Simulation summary

Task: estimate the G0W0@ωB97X-D3(BJ)//ωB97X-D3(BJ) result for gaseous AlH2(NEtMe) (name: (ethylmethylamido)dihydridoaluminium) (remark: not checked against measurements).
Answer: negative of the energy of occupied level 8 relative to vacuum, counted from the highest, degenerate levels grouped 14.5 eV, negative of the energy of occupied level 9 relative to vacuum, counted from the highest, degenerate levels grouped 14.9 eV, negative of the energy of occupied level 10 relative to vacuum, counted from the highest, degenerate levels grouped 15.8 eV, negative of the energy of occupied level 11 relative to vacuum, counted from the highest, degenerate levels grouped 16.6 eV, negative of the energy of occupied level 12 relative to vacuum, counted from the highest, degenerate levels grouped 19.5 eV and negative of the energy of occupied level 13 relative to vacuum, counted from the highest, degenerate levels grouped 21.8 eV

Task: estimate the r2SCAN+rVV10 result for Mn_4 on F-terminated TiN(111), F filling every site of the next N layer (unreacted adsorbed state) (remark: this method missed its lab check; rests on an intact structure that is metastable against reacting with the surface; the program warned about an electronic state; an idealized termination).
Answer: energy difference between heaped or upright and flat-lying structures (former minus latter) -0.54 eV

Task: estimate the r2SCAN+rVV10 result for a parallel-plate capacitor of wurtzite-type Al0.67Sc0.33N(0001) with both W(110) plates grounded (8 cation planes thick, ordered alloy with zigzag chains of the rarer cation, bcc W strained to fit the film, abrupt single-domain model, with 1/3 N added for each outermost cation at its top interface, polarized away from the top interface, at the interface that the polarization points toward) (remark: not checked against measurements).
Answer: interlayer spacing between the last cation layer of the film and the first electrode layer 2.61 angstrom, interface-plane rumpling on the electrode side 0.42 angstrom, Bader charge summed over the near half of the electrode, per interface area -3.64 e/nm², mean N Bader charge (outermost N sites of the film) -2.21 e and max. height of film N above the film's terminating cation layer -0.30 angstrom

Task: estimate the HISS result for Sb_{Ge}–P_{Ge} in diamond-cubic Ge (spin-polarized, total moment 0 μB at charge state +2 and 1 μB at charge state +1) (remark: one charge is never the lowest (negative U); the pair isn't bound at some charges; this method missed its lab check).
Answer: trap level Et − Ev (2+/+) 0.65 eV and trap depth Ec − Et (2+/+) 0.41 eV

Task: estimate the ωB97M-V//r2SCAN+rVV10 result for the ligand transfer O* + SiF4 → O-SiF3* + F*, which hands F to a top Sn atom (originally bonded to 5 O) on (110) face of rutile SnO2 without adsorbates (surface unit cell of 1.29 nm²) (remark: not checked against measurements; sensitive to the slab's thickness).
Answer: binding energy of the reactant on the surface before reaction (negative if bound) -1.00 eV, reaction energy from the separated reactants to the product -1.94 eV and reaction energy relative to the separated reactants, at the most favorable site found -2.02 eV

Task: estimate the PBE0-D3(BJ) on r2SCAN+rVV10 geometries result for the reaction Zn-O + CH3OH → Zn-OCH3 + H-O of one molecule with one Zn-O bond in amorphous InGaZnO4 (at one 1.97 Å bond picked for a low transition state, with the attacked Zn bonded to 4 O, and the leaving O to 2 Zn and 2 In at angles of 84°, 113° and 166° to the bond) (remark: the same calculation in r2SCAN+rVV10 missed its lab check on reaction energies; a learned potential made the glass; other bonds change too; the search is unsure in glasses with a metal).
Answer: reaction energy ΔE referenced to the isolated molecule and the bare glass, negative if favorable 0.55 eV

Task: estimate the ωB97X-D3(BJ) result for gaseous BMe2(hfac)⁺ (doublet, cation of: (hexafluoroacetylacetonato)dimethylborane).
Answer: Hirshfeld spin pop. per CH3 ligand (max) 0.38 and Hirshfeld spin population of the hexafluoroacetylacetonate ligand 0.16

Task: estimate the HISS result for S on O's site next to Zr on Si's site in α-quartz SiO2 (space group P3221) (net spin 0 μB at charge 0 and 1 μB at charge -1) (remark: such values missed their lab check).
Answer: Franck–Condon relaxation energy in charge state 0 after a vertical transition from charge state -1 1.29 eV, SHR in charge state 0, from the geometry of charge state -1 50, effective vibrational quantum ħΩ at charge 0 along the generalized coordinate Q between charge states 0 and -1 20 meV, Franck–Condon relaxation energy in charge state -1 after a vertical transition from charge state 0 1.19 eV, SHR in charge state -1, from the geometry of charge state 0 42 and effective vibrational quantum ħΩ at charge -1 along the generalized coordinate Q between charge states 0 and -1 22 meV

Q: What does LAK on r2SCAN geometries give for an O atom (neighbours Ga at 1.81 Å (which has 4 O), Ga at 2.03 Å (6 O), Ga at 2.05 Å (5 O), Ga at 2.19 Å (5 O); 2.34 Å from the defect) at an O vacancy (charge +2; the missing O was bonded to 3 Ga; nearest metals Ga at 2.1 Å, Ga at 2.5 Å, Ga at 2.8 Å, Ga at 3.1 Å and Ga at 3.2 Å) in amorphous In-Ga-O with In:Ga = 1:5 (remark: such values missed their lab check; a learned potential made the glass; the sign means little, as η is near 1)?
A: The ¹⁷O quadrupolar coupling constant C_Q is 2.24 MHz and the electric field gradient asymmetry parameter is 0.99.

Task: estimate the harmonic transition-state theory on r2SCAN+rVV10//rev-vdW-DF2 result for the reaction Co(tmeda)Cl2* → CoCl2* + tmeda* on Co/Si-terminated CoSi(100) precovered with 14.1 Si per nm² (1.56 nm² cell, tmeda: tetramethylethylenediamine) (remark: the same calculation in rev-vdW-DF2 missed its lab check on clean surfaces' barriers; the surface itself rearranges; a lower path, on which other bonds change too, may exist; only an estimate, as no saddle converged; the slab's lower magnetic state isn't used; may be too fast, as any rise to the separated fragments isn't counted; further bonds break past the saddle).
Answer: common logarithm of the reaction probability per molecule striking the surface from the gas at 300 °C -3.7

Q: What does r2SCAN meta-GGA give for an O atom (bonded to 3 Ga; to 2 Ga and 1 Zn without the defect; 2.55 Å from the defect) at interstitial H (charge -1; as H on metal; nearest metals Ga at 1.6 Å, Ga at 2.1 Å, Ga at 2.5 Å, Ga at 3.0 Å and Ga at 3.7 Å) in amorphous Ga-Zn-O with Ga:Zn = 5:1 (remark: such values missed their lab check; a learned potential made the glass; usually not the lowest form at this charge; includes a lasting rearrangement of the glass)?
A: The ¹⁷O quadrupolar coupling constant C_Q is 3.62 MHz and the electric field gradient asymmetry parameter is 0.89.

Task: estimate the r2SCAN meta-GGA result for a Zn atom (bonded to 5 O at 2.00 to 2.20 Å) in amorphous In-Zn-O with In:Zn = 2:1 (defect-free, melt-quenched sample 7) (remark: such values missed their lab check; a learned potential made the glass).
Answer: ⁶⁷Zn NMR quadrupolar coupling parameter C_Q -12.6 MHz and electric field gradient asymmetry parameter 0.46

Q: What does harmonic transition-state theory on r2SCAN+rVV10//rev-vdW-DF2 give for the reaction Ir(CH2CHCHCH)(Cp)* → Ir(Cp)* + CH2CHCHCH* on Ir(100) (remark: the same calculation in rev-vdW-DF2 missed its lab check on barriers)?
A: The log10 k_fwd (s⁻¹) at 200 °C is 9.0, the log10 k_fwd (s⁻¹) at 300 °C is 9.7, the log10 k_fwd (s⁻¹) at 400 °C is 10.2 and the log10 of the reverse rate constant in s⁻¹ at 300 °C, per site at unit coverages is 1.8.

Task: estimate the optB88-vdW//rev-vdW-DF2 result for Ni(CH3C(CH2)CH3)Cl adsorbed on Al-terminated Ni2Al3(10-11) (remark: the same calculation in rev-vdW-DF2 missed its lab check; some starts fell apart, so it may be short-lived).
Answer: formation energy relative to Ni(s), CH4(g), HCl(g) and H2(g) -0.20 eV

Q: What does PBEsol on HSE06 geometries give for Zr_{Al}–Ca_{Al} in wurtzite AlN (space group P6_3mc) (charge +1, spin 1/2, about C1 symmetry, nucleus: Al with 4 N at 1.85 to 1.90 Å, 1.9 Å from the atom with the most spin, the lower in isotropic coupling's size of 2 such)?
A: The e²qQ/h of ²⁷Al is 4.61 MHz and the atomic spin population (Voronoi partitioning) is -0.002 electrons.

Task: estimate the r2SCAN meta-GGA result for hydrogen interstitial defect in a-In-Ta-O, In/Ta = 5/1 (q = -1, H–In = 1.83 Å, H–Ta = 1.95 Å, nearest O at 2.27 Å from H) (remark: a learned potential made the glass; this method's wavenumbers just missed their lab check).
Answer: highest hydrogen mode frequency, harmonic 1648 1/cm and QTAIM charge of H -0.44 e

Task: estimate the r2SCAN+rVV10 result for the band of the antisymmetric Ru-O stretch of O bonded to Al and three Ru (one mode per cell) at the reacting site after the step AlMe3 → AlMe2* + Me* on (2×2)-O/Ru(0001), 0.25 ML in hcp hollow sites (1.0 nm² supercell) (remark: not checked against measurements; the product may have lower forms).
Answer: out-of-plane IR intensity per cell 0.0 km/mol

Q: What does HSE06 hybrid DFT give for an O atom (bonded to 4 Al at 1.75 to 2.23 Å; 2.5 Å from the defect's centre; 3.3 Å into the amorphous Al2O3 from the interface) at interstitial O (charge -2; 1.8 Å into the amorphous Al2O3 from the interface) in a stack of amorphous Al2O3/amorphous InGaZnO4 heterostructure (remark: one small model of the interface; includes a wider rearrangement of the stack; atoms move off their sites)?
A: The O IAO charge (ground state) is -0.87 e.

Task: estimate the HISS result for a vacancy on the Si sublattice near the nitrided SiO2/4H-SiC interface on the polar faces (3.8 Å into the 4H-SiC from interface 2, the C face, (000-1), of 4H-SiC against nitrided SiO2, at a site bonded to 4 C) (remark: one site in one model; a metastable level in HSE06; the defect moves or rebonds away from this site; its rebonding leaves an atom further out short of a bond; the same calculation in HSE06 missed its lab check).
Answer: thermodynamic charge-state transition energy (+1/0) measured from the valence band top of 4H-SiC 2.56 eV

Task: estimate the LAK on r2SCAN geometries result for an In atom (neighbours O at 2.07, 2.12, 2.13, 2.16 and 2.34 Å; nearest metal Zn at 3.11 Å; 5.35 Å from the defect) at an O vacancy holding one H (charge 0; as H on metal; the missing O was bonded to 3 In; nearest metals In at 2.1 Å, In at 2.2 Å, In at 2.3 Å, Ga at 3.0 Å and Zn at 3.4 Å) in non-crystalline In–Ga–Zn oxide with [In]:[Ga]:[Zn] = 4:2:3 (remark: a learned potential made the glass; it may ionize in a larger cell; this form is never the stable one in HSE06).
Answer: spin-up minus spin-down s-electron count in the atomic PAW sphere 0.003 electrons, p-projected spin density integrated over the atomic PAW sphere 0.000 electrons and d-orbital spin population in the atom's PAW sphere 0.001 electrons

Q: What does HSE06 on r2SCAN geometries give for a Ga atom (bonded to 4 O; 3.77 Å from the defect) at interstitial H (charge -1; as a hydroxyl; nearest metals Zn at 2.4 Å, Ga at 2.4 Å, Ga at 2.4 Å, Ga at 2.5 Å and Ga at 2.7 Å) in amorphous In-Ga-Zn oxide (In:Ga:Zn = 1:4:1) (remark: such values missed their lab check; a learned potential made the glass; metals trap two of the electrons, and in HSE06 such forms are almost never as stable as charge +1; includes a lasting rearrangement of the glass)?
A: The C_Q(⁷¹Ga) is -11.2 MHz.

Task: estimate the HSE06 hybrid DFT result for the point defect Fe_{i} in m-HfO2 (spin-polarized, total moment 2 μB at charge state 0 and 1 μB at charge state -1).
Answer: trap level Et − Ev (0/-) 5.12 eV and trap depth Ec − Et (0/-) 0.60 eV

Q: What does HSE06 hybrid DFT give for the point defect Ir_{i} in β-Si3N4 (charge 0, spin 1/2, about C1 symmetry, nucleus: Si with 4 N at 1.72 to 1.77 Å, 2.69 Å from the atom with the most spin) (remark: the isotropic part lacks core polarization)?
A: The ²⁹Si isotropic hyperfine coupling constant is 2.19 MHz and the anisotropic ²⁹Si hyperfine constant b (A∥ = a + 2b) is -0.32 MHz.

Q: What does RPBE give for diffusion of the pair of substitutional Cu and a vacancy on Ni sites along the Σ5 (210)[001] symmetric tilt grain boundary in CsCl-type NiAl (remark: not checked against measurements)?
A: The defect segregation energy, E_seg, from the NiAl bulk to the boundary (negative for attraction) is -0.33 eV.